At the DFT (LDA) level, C2H5F6N2Bi in P2_1/c, no. 14 (constrained to the C2H5F6N2Sb lattice) (remark: doubtful) shows a direction-averaged hole mass mh (harmonic mean) of 7.816 m₀.
At the DFT (LDA) level, Sc2CF2 in R-3m, no. 166 (remark: doubtful) shows a direction-averaged hole mass mh (harmonic mean) of 0.999 m₀.
According to DFT-PBEsol, Ba3RhC3N3 in P63/m has a direction-averaged hole mass mh (harmonic mean) of 1.297 m₀.
According to HSEsol, the magnesium aluminum oxide MgAl2O4 in R3m, no. 160 (uniaxial [11-20] strain of -2.4%) (remark: doubtful) has a direction-averaged hole mass mh (harmonic mean) of 1.782 m₀.
Experimentally, TiO2 (I41/amd) has a hole mass of 0.8 m_e (anatase, 298 K). At the mBEEF level, anatase TiO2 in I41/amd shows a direction-averaged hole mass mh (harmonic mean) of 1.523 m₀.
At the TASK level, PbCO3 in Pmmn, no. 59 (P = 2 GPa) (remark: doubtful) shows a direction-averaged hole mass mh (harmonic mean) of 2.710 m₀.
According to mBEEF, ZnH12TeO9 in R3, no. 146 (P = 3 GPa) (remark: doubtful) has a direction-averaged hole mass mh (harmonic mean) of 3.793 m₀.
At the PBEsol+D3(BJ) level, CH3Cl3Sn in Pnma (remark: doubtful) shows a direction-averaged hole mass mh (harmonic mean) of 1.742 m₀.
At the rVV10 level, C2H6IAs in Pbca, no. 61 shows a direction-averaged hole mass mh (harmonic mean) of 2.760 m₀.
At the LAK level, MgBeSi2As4 in I-4, no. 82 (biaxial ε∥ = -3%, (001) plane) shows a direction-averaged hole mass mh (harmonic mean) of 0.289 m₀, a strain energy of 15.77 meV atom⁻¹ and an average in-plane normal stress (+ tensile, − compressive) of -4.012 GPa.
According to DFT-r2SCAN, theta-Al2O3 in C2/m, no. 12 ([100]–[010] shear strain: +1.12%) has a direction-averaged hole mass mh (harmonic mean) of 4.033 m₀, a strain energy of 0.503 meV atom⁻¹ and a shear stress of 1.502 GPa.
At the DFT-PBEsol level, Pb4SnSTe4 in R-3m, no. 166 (remark: doubtful: the gap is so narrow that the bands may be inverted) shows a direction-averaged hole mass mh (harmonic mean) of 0.102 m₀.
According to DFT-r2SCAN, the magnesium aluminum selenide Mg3Al2Se6 in R3, no. 146 has a direction-averaged hole mass mh (harmonic mean) of 1.568 m₀, a Voigt–Reuss–Hill shear modulus of 17.63 GPa, a polycrystalline Young's modulus (Hill) of 45.56 GPa, a second-order elastic constant C11 of 56.84 GPa and a second-order elastic constant C12 of 23.70 GPa.
According to DFT-PBEsol, the strontium lutetium bismuth oxide Sr2LuBiO6 in C2/m, no. 12 (biaxial ε∥ = +0.8%, (010) plane) (remark: doubtful) has a direction-averaged hole mass mh (harmonic mean) of 1.305 m₀.
At the rev-vdW-DF2 level, the lutetium indium chloride LuInCl6 in C2/m, no. 12 (remark: doubtful) shows a direction-averaged hole mass mh (harmonic mean) of 1.481 m₀.
At the DFT (LDA) level, rhombohedral S in R-3, no. 148 (P = 0.5 GPa) shows a direction-averaged hole mass mh (harmonic mean) of 1.221 m₀.